At the DFT-r2SCAN level, La2ScAlO6 (space group R-3) (remark: doubtful) shows a mean electron mass of 2.66 electron masses. According to rVV10, a 2D sheet of HgSe (space group Pnma) (3L) has a mean electron mass of 0.10 electron masses. At the DFT-r2SCAN level, Cu2La2O2SSe (space group P4mm) shows a mean electron mass of 0.60 electron masses. According to rVV10, HfZrS2Se2 (space group Pm) (remark: doubtful) has a mean electron mass of 0.62 electron masses. At the r2SCAN+D3(BJ)-ATM level, In5P4Sb (space group Cm) shows a mean electron mass of 0.06 electron masses. At the DFT-PBEsol level, Zr2Mo3WO16 (space group P1) shows a mean electron mass of 1.84 electron masses. According to DFT (LDA), SiS2 (space group P4_2/nmc) has a mean electron mass of 0.40 electron masses. According to rSCAN, LiCu3Cl4 (space group I-42m) has a mean electron mass of 0.35 electron masses. At the HSE06+D3 level, KPb2C2O6F (space group P63/mmc) shows a mean electron mass of 0.56 electron masses. According to DFT-r2SCAN, AlBSb2 (space group I-42d) has a mean electron mass of 0.20 electron masses. At the DFT-PBEsol level, NaBa2O6At (space group Fm-3m) shows a mean electron mass of 0.43 electron masses. According to r2SCAN+SOC, Ga2Al3PAs4 (space group Imm2) has a mean electron mass of 0.18 electron masses.